First-principles data

Ba2BiNbO6 [R-3], (10-11) surface / r²SCAN / surface energy: 0.6 J/m2
(110)-oriented HfTe₄ surface [P4/mcc] / r2SCAN+rVV10 / surface energy: 0.3 J/m2
PtGeSe [Pca2₁] / HSE06 / theoretical band gap: 0.9 eV
Tb₅Zn₄In [P4/mmm] / r²SCAN (remark: 4f moments left out; the magnetic order is undecided) / largest atomic moment: 0.07 μB / magnetisation: 0.00 T / size of the spin polarisation at Fermi level: 3 % / lead of parallel spins over the best other order: 2 meV per magnetic atom